{"compound": "AgCu2Sn4", "space_group": "R-3m", "system": "(10-11) surface, 7.4 Å film", "method": "r2SCAN meta-GGA", "theoretical band gap [eV]": 0.0}
{"compound": "ZrYGe", "space_group": "P4/nmm, tetragonal", "system": "(100)-oriented surface, d_slab = 4.1 Å", "method": "HSE06 hybrid DFT", "theoretical band gap [eV]": 0.0}
{"compound": "AsP3", "space_group": "Cm, monoclinic", "system": "ultrathin sheet, 4-layer", "method": "DFT-LDA", "theoretical band gap [eV]": 0.2}
{"compound": "CoSr3C3N3", "space_group": "P63/m, hexagonal", "method": "DFT-LDA", "theoretical band gap [eV]": 1.0}
{"compound": "HgLiFrSe2", "space_group": "I-4m2, tetragonal", "method": "TASK", "theoretical band gap [eV]": 1.8}
{"compound": "GeS", "space_group": "Cmcm, orthorhombic", "method": "HSE06+D3(BJ)", "theoretical band gap [eV]": 0.5, "measured": "GeS (phase not stated): band gap = 1.65 eV (indirect, bulk)"}
{"compound": "ordered Cd0.5Hg0.5Te", "space_group": "I-42d, tetragonal", "system": "(110)-oriented surface, d_slab = 11.5 Å", "method": "HSE06 hybrid DFT", "theoretical band gap [eV]": 1.5}
{"compound": "Zn2MgS2Se", "space_group": "Imm2, orthorhombic", "system": "(100)-oriented surface, d_slab = 5.8 Å", "method": "HSE06 hybrid DFT", "theoretical band gap [eV]": 3.3}
{"compound": "MgZn3SeTe3", "space_group": "Cm", "method": "HSE06 hybrid DFT", "theoretical band gap [eV]": 1.9}
{"compound": "LaY4Ag", "space_group": "P4/mmm", "system": "(101) surface, 10.4 Å film", "method": "rev-vdW-DF2", "theoretical band gap [eV]": 0.0}
{"compound": "NiPd2", "space_group": "Immm, orthorhombic", "system": "(001)-oriented surface, d_slab = 12.2 Å", "method": "DFT (PBEsol)", "theoretical band gap [eV]": 0.0}
{"compound": "PdRb2H2", "space_group": "I4/mmm, tetragonal", "method": "LC-ωPBE", "theoretical band gap [eV]": 6.0}
{"compound": "CsKSiH6", "space_group": "F-43m", "system": "(110) surface, 11.4 Å film", "method": "HSE06 hybrid DFT", "theoretical band gap [eV]": 3.2}
{"compound": "GaRhSr", "space_group": "P4/nmm, tetragonal", "system": "(100)-oriented surface, d_slab = 17.4 Å", "method": "r2SCAN meta-GGA", "theoretical band gap [eV]": 0.0}
{"compound": "Ag2Cu3Pd2", "space_group": "Cm, monoclinic", "method": "SOGGA", "theoretical band gap [eV]": 0.0}
{"compound": "GaAcF6", "space_group": "R-3m, rhombohedral", "system": "(11-20)-oriented surface, d_slab = 7.1 Å", "method": "r2SCAN+D4", "theoretical band gap [eV]": 7.2}
{"compound": "Ba2CN2I2", "space_group": "C2/m", "system": "(010) surface, 7.1 Å film", "method": "HISS", "theoretical band gap [eV]": 4.5}
{"compound": "Ga3AlCd4Y4", "space_group": "Imm2, orthorhombic", "method": "BEEF-vdW", "theoretical band gap [eV]": 0.0}
{"compound": "PdRh2Ti3", "space_group": "P4/mmm, tetragonal", "system": "(110)-oriented surface, d_slab = 8.2 Å", "method": "HSE12s", "theoretical band gap [eV]": 0.0}
{"compound": "CrSc2H6", "space_group": "Fm-3m, cubic", "method": "r2SCAN meta-GGA", "theoretical band gap [eV]": 0.8}
{"compound": "Zn2Si2PSb3", "space_group": "C2, monoclinic", "method": "HSE06 hybrid DFT", "theoretical band gap [eV]": 1.3}
{"compound": "PbO2", "system": "(110) thin film, ~9 Å thick, outermost O replaced by Se", "method": "r2SCAN meta-GGA", "theoretical band gap [eV]": 0.8}
{"compound": "CdCN2", "space_group": "R-3m, rhombohedral", "system": "(11-20)-oriented surface, d_slab = 15.9 Å", "method": "GAM", "theoretical band gap [eV]": 2.2}
{"compound": "ZnMg3Ca", "space_group": "P21/m, monoclinic", "system": "(010)-oriented surface, d_slab = 6.4 Å", "method": "HISS", "theoretical band gap [eV]": 0.0}
{"compound": "In4PdIrBa2", "space_group": "Amm2, orthorhombic", "system": "(010)-oriented surface, d_slab = 6.8 Å", "method": "r2SCAN meta-GGA", "theoretical band gap [eV]": 0.0}
{"compound": "LaPdGa2Si", "space_group": "Imm2", "system": "(100) surface, 4.2 Å film", "method": "DFT (PBEsol)", "theoretical band gap [eV]": 0.0}
{"compound": "Sn2InAg3", "space_group": "Cmcm, orthorhombic", "system": "(010)-oriented surface, d_slab = 4.3 Å", "method": "DFT (PBEsol)", "theoretical band gap [eV]": 0.0}
{"compound": "CdMg5S6", "space_group": "C2/m, monoclinic", "system": "(010)-oriented surface, d_slab = 5.5 Å", "method": "DFT-LDA", "theoretical band gap [eV]": 0.2}
{"compound": "TiHfMg2N4", "space_group": "P2/m, monoclinic", "method": "HSE06 hybrid DFT", "theoretical band gap [eV]": 1.6}
{"compound": "MgPb2GeSe2S2", "space_group": "C2, monoclinic", "method": "LMBJ", "theoretical band gap [eV]": 0.7}
{"compound": "CuTi4Te8", "space_group": "F-43m, cubic", "method": "HSE06 hybrid DFT", "theoretical band gap [eV]": 0.0}
{"compound": "Ga4TeSeS2", "space_group": "Pm, monoclinic", "system": "ultrathin sheet, 1 monolayer", "method": "GW (G0W0@r2SCAN)", "theoretical band gap [eV]": 3.1}